DFT results

With r²SCAN, we obtain for hexagonal CeNiIrH$_{2}$ (P6$_{3}$/mmc) a mean binding energy of the H of 0.51 eV per atom, a swelling with the H, against the emptied crystal of 10.7 %, an energy above rivals with all the H removed of 109 meV per atom, an energy above rivals once emptied of H of 109 meV per atom and a mean binding energy of H of 0.51 eV.